DFT results

NaLaIn2I6 (R3) (-1.5% uniaxial strain along [0001]) was studied in HSE06 (remark: doubtful: two programs disagree under PBEsol), where its mean electron mass equals 1.57 m_e.
Within r2SCAN, BiO2Sr2Te3Y (Cm) (+2.4% biaxial strain in the (001) plane) is found to have a mean electron mass of 0.74 m_e.
KCdCO3F (P-6m2) was studied in PBEsol, where its mean electron mass equals 0.41 m_e.
Within PBEsol, Na3O4Re (Imm2) (remark: doubtful) is found to have a mean electron mass of 5.39 m_e.